First-principles data

crystal & space group & method & result \\
\hline
NiP2TeO8 & P-1 & r2SCAN+U shifted to the HSE06 gap & index of refraction at 37° to the b-axis for a wavelength of 589 nm 1.74; index of refraction at 53° to the b-axis for a wavelength of 589 nm 1.82; RI at 589 nm (36° from the c axis) 1.85 \\
DyAl3(BO3)4 & R32 & r2SCAN shifted to the HSE06 gap & refractive index perpendicular to the c axis at 589 nm 1.75; refractive index at 589 nm for light polarized along c 1.69 \\
Sr2SnSe3 & P-3m1 & r2SCAN+rVV10 shifted to the HSE06 gap & refractive index perpendicular to the c axis at 589 nm 3.00; refractive index at 589 nm for light polarized along c 2.96 \\
RbMg4Sb3 & P4/mmm & r2SCAN+rVV10 shifted to the HSE06 gap & refractive index perpendicular to the c axis at 589 nm 3.33; refractive index at 589 nm for light polarized along c 3.45 \\
Y2MnNpO8 & C2/m & r2SCAN shifted to the HSE06 gap & index of refraction at 13° to the a-axis for a wavelength of 589 nm 2.06; n (E ∥ b, λ = 589 nm) 2.28; RI at 589 nm (19° from the c axis) 2.30 \\
Cs3CeY2S6 & C2/m & r2SCAN+rVV10 shifted to the HSE06 gap & refractive index n for 589 nm light polarised normal to (001) 2.02; n (E ∥ b, λ = 589 nm) 2.08; refractive index na at 589 nm 2.08 \\
TlMnF6 & P-1 & r2SCAN+U shifted to the HSE06 gap & refractive index at 589 nm nearly normal to the ac plane 1.62; index of refraction at 49° to the a-axis for a wavelength of 589 nm 1.66; RI at 589 nm (24° from the c axis) 1.73 \\
FrRh(SO4)2 & P-1 & r2SCAN shifted to the HSE06 gap & RI at 589 nm (17° from the c axis) 1.78; index of refraction at 34° to the b-axis for a wavelength of 589 nm 1.82; index of refraction at 55° to the a-axis for a wavelength of 589 nm 1.88 \\